Simulation summary

According to r²SCAN on HSE06 geometries, F at an interstitial site next to H at an interstitial site in monoclinic ZrO2 (#14) (charge -1, spin 1/2, about C1 symmetry, nucleus: O with 4 Zr at 2.15 to 2.28 Å, 2.17 Å from the atom with the most spin) (remark: this charge is never the stable one; in a test radical the isotropic part was over 25% off the all-electron value) has a ¹⁷O A_iso of -3.27 MHz and an electron–nuclear dipolar coupling constant T for ¹⁷O (A∥ = A_iso + 2T) of -5.76 MHz. According to HSE, the O self-interstitial next to the O self-interstitial in m-HfO2 (charge +1, spin 1/2, about C1 symmetry, nucleus: O with 1 O at 1.46 Å and 3 Hf at 2.17 to 2.29 Å, part of the defect, 4.71 Å from the atom with the most spin) has a ¹⁷O A_iso of 0.08 MHz, an electron–nuclear dipolar coupling constant T for ¹⁷O (A∥ = A_iso + 2T) of -0.07 MHz, a ¹⁷O quadrupole coupling constant of -17.8 MHz, a η of 0.17 and a net spin within the atom's Voronoi cell of 0.000 electrons. According to DD-PBE0 on HSE06 geometries, a substitutional Ge impurity at the Si site next to the O self-interstitial in alpha-quartz SiO2 (charge -1, spin 1/2, about C1 symmetry, nucleus: O with 2 Si at 1.59 to 1.62 Å, 4.49 Å from the atom with the most spin) has a ¹⁷O A_iso of -7.58 MHz, an electron–nuclear dipolar coupling constant T for ¹⁷O (A∥ = A_iso + 2T) of -1.95 MHz, a ¹⁷O quadrupole coupling constant of -6.03 MHz and a net spin within the atom's Voronoi cell of 0.010 electrons. According to DD-PBE0 on HSE06 geometries, a substitutional Ti impurity at the Hf site in HfZrO4 (#7) (polar orthorhombic phase, Hf and Zr in alternate (001) planes, charge -1, spin 1/2, about C1 symmetry, nucleus: O with 1 Ti at 2.06 Å, 1 Zr at 2.09 Å and 1 Hf at 2.11 Å, 2.06 Å from the atom with the most spin) has a ¹⁷O A_iso of 3.76 MHz, an electron–nuclear dipolar coupling constant T for ¹⁷O (A∥ = A_iso + 2T) of -2.07 MHz, a ¹⁷O quadrupole coupling constant of 1.98 MHz and a net spin within the atom's Voronoi cell of 0.017 electrons. According to DD-PBE0 on HSE06 geometries, a substitutional N impurity at the O site in monoclinic Ga2O3 (charge +2, spin 1/2, on the O site with 3 Ga at a mean 1.91 Å, about C1 symmetry, nucleus: O with 3 Ga at 1.83 to 1.95 Å, 2.65 Å from the atom with the most spin) has a ¹⁷O A_iso of -5.64 MHz, an electron–nuclear dipolar coupling constant T for ¹⁷O (A∥ = A_iso + 2T) of -3.87 MHz, a ¹⁷O quadrupole coupling constant of 5.01 MHz and a net spin within the atom's Voronoi cell of 0.021 electrons. At the r²SCAN on HSE06 geometries level, a vacancy of Si in Si2N2O (Cmc21) (charge -3, spin 1/2, about C1 symmetry, nucleus: O with 2 Si at 1.61 to 1.67 Å, 2.73 Å from the atom with the most spin) (remark: in a test radical the isotropic part was over 25% off the all-electron value) shows a ¹⁷O A_iso of -5.08 MHz and an electron–nuclear dipolar coupling constant T for ¹⁷O (A∥ = A_iso + 2T) of -1.90 MHz. At the PBEsol on HSE06 geometries level, Fe at an interstitial site in sapphire (Al2O3) (charge +1, spin 3/2, about Ci symmetry, nucleus: O with 4 Al at 1.88 to 2.04 Å and 1 Fe at 2.08 Å, 2.08 Å from the atom with the most spin, mean of 2 alike) shows a ¹⁷O A_iso of -16.1 MHz, an electron–nuclear dipolar coupling constant T for ¹⁷O (A∥ = A_iso + 2T) of -3.02 MHz, a ¹⁷O quadrupole coupling constant of 1.67 MHz and a net spin within the atom's Voronoi cell of 0.048 electrons. According to PBEsol on HSE06 geometries, a substitutional S impurity at the O site in c-In2O3 (charge +1, spin 1/2, about C1 symmetry, nucleus: O with 4 In at 2.13 to 2.26 Å, 3.12 Å from the atom with the most spin) (remark: this charge is never the stable one) has a ¹⁷O A_iso of -12.9 MHz, an electron–nuclear dipolar coupling constant T for ¹⁷O (A∥ = A_iso + 2T) of -9.12 MHz, a ¹⁷O quadrupole coupling constant of -2.06 MHz and a net spin within the atom's Voronoi cell of 0.058 electrons. According to PBEsol on HSE06 geometries, Al on Si's site in HfSiO4 (I41/amd) (charge 0, spin 1/2, about Cs symmetry, nucleus: O with 1 Si at 1.63 Å and 2 Hf at 2.12 to 2.27 Å, 2.8 Å from the atom with the most spin, mean of 2 alike) (remark: a lower, rearranged state exists) has a ¹⁷O A_iso of -2.13 MHz, an electron–nuclear dipolar coupling constant T for ¹⁷O (A∥ = A_iso + 2T) of -5.19 MHz, a ¹⁷O quadrupole coupling constant of -2.38 MHz and a net spin within the atom's Voronoi cell of 0.031 electrons. At the HSE level, a substitutional Mg impurity at the Sn site in cassiterite (SnO2) (charge 0, spin 1, about C2v symmetry, nucleus: O with 2 Sn at 2.15 to 2.18 Å and 1 Mg at 2.22 Å, with the most spin, mean of 2 alike) shows a ¹⁷O A_iso of -25.4 MHz, an electron–nuclear dipolar coupling constant T for ¹⁷O (A∥ = A_iso + 2T) of -66.3 MHz, a ¹⁷O quadrupole coupling constant of -14.1 MHz, a η of 0.38, a net spin within the atom's Voronoi cell of 0.912 electrons and a s-orbital spin population in the atom's PAW sphere of 0.013 electrons. At the HSE level, a substitutional Al impurity at the Ge site in tetragonal GeO2 (charge 0, spin 1/2, about Cs symmetry, nucleus: O with 1 Al at 1.97 Å and 2 Ge at 1.98 to 2.02 Å, with the most spin) shows a ¹⁷O A_iso of -54.5 MHz, an electron–nuclear dipolar coupling constant T for ¹⁷O (A∥ = A_iso + 2T) of -120 MHz, a ¹⁷O quadrupole coupling constant of -11.0 MHz, a η of 0.35, a net spin within the atom's Voronoi cell of 0.786 electrons and a s-orbital spin population in the atom's PAW sphere of 0.012 electrons. According to DD-PBE0 on HSE06 geometries, a substitutional Sb impurity at the Ga site in InGaZnO4 (#10) (Ga and Zn ordered in rows, charge +1, spin 1/2, about Cs symmetry, nucleus: O with 1 Ga at 1.88 Å, 1 Sb at 2.02 Å and 1 Zn at 2.03 Å, 2.02 Å from the atom with the most spin, mean of 2 alike) (remark: this charge is never the stable one) has a ¹⁷O A_iso of -178 MHz, an electron–nuclear dipolar coupling constant T for ¹⁷O (A∥ = A_iso + 2T) of -22.3 MHz, a ¹⁷O quadrupole coupling constant of 5.36 MHz and a net spin within the atom's Voronoi cell of 0.149 electrons. At the DD-PBE0 on HSE06 geometries level, a substitutional As impurity at the O site in ZnO (charge +1, spin 1, about C1 symmetry, nucleus: O with 4 Zn at 1.94 to 2.00 Å, 3.2 Å from the atom with the most spin) shows a ¹⁷O A_iso of -13.3 MHz, an electron–nuclear dipolar coupling constant T for ¹⁷O (A∥ = A_iso + 2T) of -5.95 MHz, a ¹⁷O quadrupole coupling constant of -1.17 MHz and a net spin within the atom's Voronoi cell of 0.074 electrons. According to PBEsol on HSE06 geometries, the O vacancy in hexagonal La2O3 (#164) (charge +1, spin 1/2, on the O site with 6 La at a mean 2.73 Å, about D3d symmetry, nucleus: O with 6 La at 2.69 to 2.76 Å, 5.11 Å from the atom with the most spin, mean of 2 alike) has a ¹⁷O A_iso of -0.80 MHz, an electron–nuclear dipolar coupling constant T for ¹⁷O (A∥ = A_iso + 2T) of -0.08 MHz, a ¹⁷O quadrupole coupling constant of 0.48 MHz and a net spin within the atom's Voronoi cell of 0.000 electrons. At the r²SCAN on HSE06 geometries level, O at an interstitial site in GaN (charge -1, spin 1/2, about Cs symmetry, nucleus: O with 3 Ga at 1.80 to 2.11 Å, part of the defect, 2.1 Å from the atom with the most spin) (remark: this charge is never the stable one; in a test radical the isotropic part was over 25% off the all-electron value) shows a ¹⁷O A_iso of -93.1 MHz and an electron–nuclear dipolar coupling constant T for ¹⁷O (A∥ = A_iso + 2T) of -44.6 MHz. According to r²SCAN on HSE06 geometries, O on C's site in C (Fd-3m) (charge -1, spin 1/2, about Cs symmetry, nucleus: O with 2 C at 1.39 Å, part of the defect, 2.03 Å from the atom with the most spin) (remark: in a test radical the isotropic part was over 25% off the all-electron value) has a ¹⁷O A_iso of -49.7 MHz and an electron–nuclear dipolar coupling constant T for ¹⁷O (A∥ = A_iso + 2T) of -13.3 MHz. According to r²SCAN on HSE06 geometries, H at an interstitial site next to H at an interstitial site in MgO (charge -1, spin 1/2, about D2h symmetry, nucleus: O with 4 Mg at 1.90 to 2.04 Å and 2 H at 2.02 Å, 2.02 Å from the atom with the most spin, mean of 2 alike) (remark: this charge is never the stable one; in a test radical the isotropic part was over 25% off the all-electron value) has a ¹⁷O A_iso of 1.73 MHz and an electron–nuclear dipolar coupling constant T for ¹⁷O (A∥ = A_iso + 2T) of -6.22 MHz.